DFT results

| Crystal | Space group | System | Method | Remark | Result | lab value |
|---|---|---|---|---|---|---|
| Nb₆AsP₅ | C2, monoclinic | uniaxial strain ε = +1% along [100] | CHGNet 0.3.0 (machine-learned potential) | - | volume 16.5 Å³ per atom | - |
| Pb₂ZrNbO₆ | P4/mmm, tetragonal | uniaxial strain ε = -2.25% along [001] | PBE | - | lattice constant a 4.162 Å; lattice constant c 8.092 Å; density 8.227 g/cm³; mean distance to the nearest neighbour 2.210 Å; shortest distance from Pb to its first shell of neighbours 2.899 Å; longest distance from Pb to its first shell of neighbours 2.944 Å | - |
| ScAl₃N₄ | P3m1, trigonal | 16 GPa | LDA | - | electron effective mass 0.83 electron masses | - |
| FeCo3 | Cmmm | -1.2% biaxial strain in the (001) plane | PBEsol | - | magnetic moment 1.83 μB per atom | - |
| Fe2O3 | R-3c | +1% uniaxial strain along [11-20] | PBE | - | lattice constant a 4.767 Å; lattice constant c 13.31 Å; density 6.022 g/cm³; mean distance to the nearest neighbour 1.894 Å; shortest distance from O to its first shell of neighbours 1.891 Å; longest distance from O to its first shell of neighbours 1.971 Å | unstrained Fe2O3 (hematite, R-3c): a = 5.04, c = 13.76 Å; unstrained Fe2O3 (α, R-3c): density 5.24 g/cm³ (mineral) |
| ZB GaAs | - | - | GW (G0W0@PBE) | - | computed smallest direct gap 1.585 eV | band gap 1.4 eV (cubic, 298 K) |
| MnFePtCo | P4mm | -1.5% uniaxial strain along [001] | PBEsol | - | computed band gap 0.00 eV | - |
| MnGa6 | Cmcm | on the lattice of MnAl6 | AM05 | - | density of states within about 0.4 eV of the Fermi level 0.321 states/eV per atom | - |
| L10 NiFe | - | Cmmm symmetry prior to relaxation | LDA | doubtful: it includes the strain energy of another functional's geometry | energy relative to the P4/mmm structure 0.37 meV/atom | - |
| MgCuSSe | P3m1, trigonal | - | LDA | - | density of states within about 0.2 eV of the Fermi level 0.500 states/eV per atom; mean Fermi velocity 3.697 10⁵ m/s | - |
| TaAg₃ | Pm-3m, cubic | - | MS2 | - | volume 17.2 Å³ per atom | - |
| Bi₂Mn₂Al₂O₉ | Pbam, orthorhombic | - | PBE+U | - | largest spin moment on one atom 3.830 μB | - |